Computed values

Crystal  System  Theory  Shortest center-to-ligand Mg-O distance [Å]  Center-to-ligand d_max(Mg–O) [Å]  Smallest oxygen–magnesium–oxygen angle [deg]  max. bond angle O-Mg-O [deg]
gaseous Mg(OH)(acac)⁺  doublet, cation of: (acetylacetonato)(hydroxo)magnesium  ωB97X-D3(BJ)  1.736  2.005  86  137